First-principles data

HSE06 gives CSi3 (space group No. 187) (+2.25% biaxial strain in the (0001) plane) a near-Fermi-level density of states (DOS, window half-width ≈ 0.2 eV) of 0.080 states/eV per atom, an elastic strain energy of 12.11 meV per atom and an avg. in-plane stress (+ = tension) of 5.634 GPa.
LDA predicts that NbOsBi (space group F-43m) (on the lattice of NbOsSb) has a computed bandgap energy of 0.20 eV.